First-principles data

According to HSE06 hybrid DFT, the Cl_{O}–Mg_{Zr} pair in m-ZrO2 (charge -2, spin 1/2, on the O site with 3 Zr at a mean 2.09 Å, about C1 symmetry, nucleus: Zr with 7 O at 2.07 to 2.27 Å, 3.18 Å from the atom with the most spin) (remark: hardly checked against measurements for such a metal; the orbital term is left out, and may be large; the isotropic part lacks core polarization) has a Zr-91 spin-dipolar hyperfine constant A_dip (A∥ = A_iso + 2A_dip) of -6.90 MHz.

According to HSE06 hybrid DFT, wurtzite GaN in which Ca replaces 18.8% of the cations and 6.25% of the N sites are left vacant for charge compensation (stress-free, one quasi-random Ga39Ca9N45 cell) (remark: not checked against measurements) has an electromechanical coupling coefficient k_t² of 4.5 %.

At the rev-vdW-DF2 level, the band of the symmetric C-H stretch of CH3 bonded to O (3 modes per cell) at the reacting site before the step O-Hf(OMe)3* → O-HfH(OMe)2* + H2C=O (earlier: Hf(OMe)4 monomer binds at O-H and loses OMe as MeOH) on alpha-cristobalite SiO2 (101) surface carrying 4.9 × 10¹⁴ single silanols/cm² (1.6 nm² cell) shows an average length of the stretching bonds of 1.104 Å.

At the r2SCAN on HSE06 geometries level, Nb on Al's site in α-Al2O3 in R-3c (charge 0, spin 1, about C3 symmetry, nucleus: Al with 6 O at 1.84 to 2.00 Å, 3.49 Å from the atom with the most spin, mean of 3 alike) (remark: the isotropic part lacks core polarization) shows a ²⁷Al Fermi contact coupling A_iso of 8.18 MHz and a ²⁷Al anisotropic hyperfine constant b (A∥ = a + 2b) of 0.76 MHz.

At the LAK on r2SCAN geometries level, a Ga atom (bonded to 4 O at 1.84 to 1.92 Å) in amorphous In-Ga-Zn oxide (In:Ga:Zn = 1:4:1) (defect-free, quenched sample 5) (remark: such values missed their lab check; a learned potential made the glass) shows a ⁷¹Ga quadrupolar coupling constant C_Q of 23.1 MHz.

At the RPBE//rev-vdW-DF2 level, SiHCl3(a) → SiHCl2(a) + Cl(a) on Si-terminated t-WSi2(112) predosed to a coverage of 12.9 O atoms/nm² (1.24 nm² cell) (remark: the surface itself rearranges; may include a further rebuilding of the surface; the barrier may be too low, as DFT didn't follow the whole path) shows a transition-state energy relative to the separately adsorbed products of 1.75 eV and a transition-state energy referenced to the vapour-phase reactant of 1.93 eV.

At the r2SCAN on r2SCAN+rVV10 geometries level, reacted NF3 (split into F2N (on As) and F (on Ga and In)) on pristine In0.5Ga0.5As(110) (coverage 0.69 per nm²) (remark: the alloy is an ordered stand-in; other products may be lower) shows an adsorbate-induced VL shift vs. the surface before adsorption of 0.43 eV.

According to r2SCAN meta-GGA, a V_O–N pair near the monoclinic HfO2(001)/amorphous SiO2 heterointerface (2.5 Å into the monoclinic HfO2 from interface 1) (remark: one site in one model; shallow levels aren't counted; includes a wider rearrangement of the stack) has a stable charge state with the Fermi level at the VBM of monoclinic HfO2 of 4 e and a lowest-energy charge state with E_F at the CBM of monoclinic HfO2 of -1 e.

According to r2SCAN meta-GGA, the fcc Al Σ5(210)[001] symmetric tilt grain boundary with substitutional Cd (one Cd atom per 0.18 nm² of boundary, pulled along its normal at 0 K with the lateral lattice held, 32-site bicrystal 4.0 Å across at its narrowest with boundaries 15 Å apart, strain counted from the clean bicrystal's length) has a largest void radius r_void to the nearest atomic center at ε = 18% of 3.0 Å and a maximum relative lateral slip of neighbor atoms at 18% strain of 2.7 Å.

At the r2SCAN+rVV10 level, polar orthorhombic HfO2 (space group 29) with cation-site Sc at 6.25% and compensating O vacancies on 1.56% of the O sublattice ((001) film at +2% biaxial strain, one quasi-random Hf30Sc2O63 cell, uniform polarization reversal with the polar and spacer layers swapping roles) (remark: not checked against measurements; the path passes a structure below both polar states) shows a ferroelectric switching barrier of 19.3 meV per formula unit.

According to rev-vdW-DF2//r2SCAN+rVV10, MoCl5 adsorbed on Si0.5Ge0.5(100) with OH on the Si and H on the Ge of each dimer, on alternate sides of the row (coverage 0.82 per nm², intact) (remark: not checked against measurements; the gap nearly closes, so it's sensitive to the cell and method; one random arrangement of the alloy) has a binding energy to the surface (negative if bound) of -1.39 eV.

At the DFT (PBEsol) level, an individual Cr atom on the (0001) surface of Ti (remark: the same calculation in r2SCAN+rVV10 missed its lab check on metal adatoms; the program warned about an electronic state) shows an adsorption energy relative to the free atom (negative = bound) of -3.431 eV.

According to RPBE on r2SCAN geometries, Ag diffusion by exchange with a vacancy in Os in P63/mmc, #194 (on Os's site, paired with a vacancy of Os) (remark: not checked against measurements) has a barrier to migration parallel to the (001) plane of 2.94 eV, an upper bound on the 3D migration barrier of 3.12 eV, an energy of the highest solute–vacancy exchange transition state above the lowest-energy solute–vacancy pair of 1.44 eV and a vacancy–solute binding energy, positive for attraction of 0.53 eV.

At the r2SCAN with HSE06 band edges + a polaron self-interaction correction level, the Er_{Zr} defect in HfZrO4 in P21, #4 (an ordered alloy, in the growth that favours it most, with chemical potentials relative to the elements of -8.1 eV for Er and -9.04 eV for Zr) (remark: the guest's 4f shell is frozen; not checked against measurements) shows an E_form at the VBM (q = 0) of 1.73 eV.

According to ωB97X-D3(BJ), the gas-phase reaction Ru(C2H5)Cp(CO)2 + Si(OH)2(OSiH3)2 → Ru(OSi(OH)(OSiH3)2)Cp(CO)2 + C2H6 (second reactant: a molecular model of a geminal silanol; surface modeled: silica) has an interatomic distance R(Ru-O) of the newly created bond in the first product of 2.06 Å, a Mayer bond order (MBO) of the newly formed Ru–O bond in the first product of 0.61, a Ru Hirshfeld charge (first product) of 0.41 e, a r_H–C (new bond in product 2) of 1.10 Å and a H–C Mayer bond order in the second product (new bond) of 0.98.

At the r2SCAN meta-GGA level, a Zn atom (neighbours O at 1.90, 1.97, 2.01 and 2.15 Å; nearest metal Zn at 2.70 Å; 2.72 Å from the defect) at an O vacancy (charge +2; the missing O was bonded to 4 Zn; nearest metals Zn at 1.7 Å, Zn at 2.4 Å, Zn at 2.7 Å, Zn at 2.9 Å and In at 3.1 Å) in a-In-Zn-O (cation ratio In:Zn = 1:5) (remark: not checked against measurements; a learned potential made the glass; includes a lasting rearrangement of the glass; without the cell's charged background, about 0.2 eV higher per unit of positive charge; with the core hole its sign may differ) shows an initial-state ΔBE(Zn 1s) vs. the Zn mean in the defect-free film of 0.76 eV and an initial-state contribution to the Zn 1s binding energy shift, referenced to the same atom with no defect present of 0.69 eV.